We ran HSE06 on r2SCAN geometries on an O atom (bonded to 2 In and 2 Zn; 3.20 Å from the defect) at interstitial H (charge -1; as a hydroxyl; nearest metals Zn at 2.6 Å, Zn at 2.6 Å, In at 2.6 Å, In at 2.6 Å and Ga at 2.7 Å) in amorphous In-Ga-Zn-O (In:Ga:Zn = 5:1:3) (remark: such values missed their lab check; a learned potential made the glass; metals trap two of the electrons, and in HSE06 such forms are almost never as stable as charge +1; includes a lasting rearrangement of the glass) and found that its quadrupole coupling C_Q of ¹⁷O is -0.53 MHz.

We ran r²SCAN on Si-doped polar orthorhombic Hf0.25Zr0.75O2 (Pca2₁) with Si on 3.12% of cation sites (zero external stress, one special quasi-random Zr24Hf7SiO64 cell, domain-wall-free switching with interchange of the spacer and polar layers) (remark: the same calculation in r2SCAN+rVV10 missed its lab check; another path to the same state is lower; real films switch at far lower fields) and found that its intrinsic coercive field from the path's steepest slope (forward) is 10.8 MV/cm and its intrinsic coercive field from the path's steepest slope (backward) is 11.1 MV/cm.

We ran transition-state theory on r2SCAN+rVV10 on the reaction Si-N + CH3OH → Si-OCH3 + H-N of one molecule with one Si-N bond in H-containing amorphous SiOCN (11 at.% H, simulated as Si40O40N18C10H14) (at one Si–N bond (1.74 Å) chosen for its low-lying transition state, where the attacked Si has 1 O and 3 N neighbors and the leaving N has 3 Si, at 110° and 115° to the bond) (remark: not checked against measurements; the glass is a bond-switching model; the attacked bond doesn't fully break; no tunnelling or back reaction) and found that its log10 of the prefactor in s⁻¹ (including the zero-point term, 25 °C) is 13.8, its log10 of the rate constant in s⁻¹ (once the molecule is beside the bond, 400 °C) is 6.4, its log10 of the rate per bond in s⁻¹ (in equilibrium with the gas at 1 bar, 400 °C) is 4.3, its log10 of the prefactor in s⁻¹ (including the zero-point term, 400 °C) is 12.7, its log10 of the rate constant in s⁻¹ (once the molecule is beside the bond, 900 °C) is 8.7 and its log10 of the rate per bond in s⁻¹ (in equilibrium with the gas at 1 bar, 900 °C) is 4.6.

When Ca-Si co-doped h-BN-like GaN (16.7% Ca, 16.7% Si of cation sites), constrained to be planar (+2% biaxial strain relative to the wurtzite phase's (0001) plane, one Ga32Ca8Si8N48 SQS cell) is calculated with r2SCAN+rVV10, the effective coordination number of Ga is 3.4, the mean bond length of Ga is 1.912 Å, the effective coordination number of Ca is 4.5, the mean bond length of Ca is 2.245 Å, the effective coordination number of Si is 3.7 and the mean bond length of Si is 1.768 Å.